DFT results

## monoclinic ZrO2 (space group P21/c), C on O's site next to C on O's site, charge -1, spin 1/2, on the O site with 4 Zr at a mean 2.21 Å and the O site with 3 Zr at a mean 2.09 Å, about C1 symmetry, nucleus: Zr with 6 O at 2.11 to 2.21 Å and 1 C at 2.41 Å, 2.95 Å from the atom with the most spin
hybrid DFT (HSE06) results
remark: not checked against measurements; this charge is never the stable one
quadrupole coupling eQVzz/h of ⁹¹Zr: -20.2 MHz
field-gradient asymmetry η: 0.30

## ordered Hf₀.₅Zr₀.₅O₂ (space group Pc, monoclinic), carbon-lanthanum pair (CO–LaHf), polar orthorhombic phase, Hf and Zr in alternate (001) planes, charge 0, spin 1/2, on the O site with 2 Hf and 2 Zr at a mean 2.19 Å, about C1 symmetry, nucleus: Zr with 6 O at 2.05 to 2.18 Å and 1 C at 2.59 Å, 2.59 Å from the atom with the most spin
r2SCAN on HSE06 geometries results
remark: this charge is never the stable one
quadrupole coupling eQVzz/h of ⁹¹Zr: -27.0 MHz
net spin on the atom (in its Voronoi cell): 0.075 electrons